First-principles data

HfTi3C2N2 (space group P4/mmm) by DFT (r2SCAN) -> lattice constant a 4.389 Å, lattice constant c 4.348 Å
Ba2 O8 Zr3 (space group C2/m) by r2SCAN+rVV10 -> energy of formation -3.59 eV per atom